Calculated properties

formula & space group & system & method & remark & ε(+2/+1) − E$_v$ [eV] & E$_c$ − ε(+2/+1) [eV] \\
\hline
Ba1 Nb2 O6 & Pbam, no. 55 & missing O atom ($\mathrm{v_{O}}$), 4g site at (0.09, 0.35, 0) & HSE06 hybrid DFT & further charges may be stable & 3.62 & 0.46 \\